Simulation summary

According to HSE, MgZn₂As₂ [#164] has a theoretical direct band gap of 1.62 eV.